Calculated properties

With r2SCAN+rVV10, we obtain for K3Ce3GeS8 in R-3m, No. 166 a magnitude of CQ(Ge) of 6.53 MHz and a position of the highest-frequency peak in the germanium NQR spectrum of 1.09 MHz.
With r²SCAN, we obtain for Fe2RuIr6 in P-1, No. 2 a magnitude of the Fe spin magnetic moment with spin-orbit coupling of 3.06 Bohr magnetons.
With r2SCAN+U, we obtain for LiGdMnO3 in Cmcm, No. 63 a μ_0M_s of 0.32 T.
With r²SCAN, we obtain for Sr2CmO4 in Pbam, No. 55 a splitting between the top valence band and the next same-spin band of 0.00 eV.
Calculations on NiPtGeO6 in P-31c, No. 163 with r2SCAN+U yield a total DOS at the Fermi energy calculated with SOC of 0.32 per eV per atom.
Calculations on Li3AgBr4 in Pmn21, No. 31 with r2SCAN+rVV10 shifted to the HSE06 gap yield a lowest photon energy with direct absorption coefficient α_dir ≥ 1 μm⁻¹ of 4.77 eV, a theoretical absorption onset relative to the band gap of 0.08 eV, a lowest photon energy with direct absorption coefficient α_dir ≥ 10 μm⁻¹ of 5.70 eV, a linear absorption coefficient (direct transitions, 589 nm) of 0.00 per μm and an ideal PCE at 0.5 μm absorber thickness (direct transitions only) of 0.0 %.
Calculations on Cs2AgPdF6 in Fm-3m, No. 225 with r²SCAN yield an average QTAIM atomic volume of Cs of 30.7 Å3, an average QTAIM atomic volume of Ag of 16.7 Å3, an average QTAIM atomic volume of Pd of 12.6 Å3 and an average QTAIM atomic volume of F of 13.6 Å3.
Calculations on CaAuAl4 in Cmcm, No. 63 with r²SCAN yield an interband imaginary permittivity ε″ at 3 eV of 17 and an interband imaginary permittivity ε″ at 5 eV of 4.5.
Calculations on Ir3Zn8 in C2/m, No. 12 with r²SCAN yield an elastic constant C11 of 212 GPa, an elastic constant C12 of 135 GPa, an elastic constant C13 of 105 GPa, an elastic constant C22 of 214 GPa, an elastic constant C23 of 154 GPa and an elastic constant C33 of 215 GPa.
With r²SCAN, we obtain for Mg8Cu2Zn in Immm, No. 71 a Vzz(Cu) of 0.70 ×10²¹ V/m², a η of the EFG at Cu of 0.11, a magnitude of CQ(Cu) of 3.73 MHz, a position of the highest-frequency peak in the copper NQR spectrum of 1.87 MHz, a Vzz(Zn) of -2.15 ×10²¹ V/m² and a η of the EFG at Zn of 0.83.
With r²SCAN, we obtain for VFeIrAl in F-43m, No. 216 a magnetization M of 0.00 μB per atom.
Calculations on Sr2Pt4Ga3Bi in P-4m2, No. 115 with r²SCAN yield a NN Pt–Ga separation of 2.48 Å, a NN Pt–Bi separation of 2.72 Å and a NN Sr–Pt separation of 3.33 Å.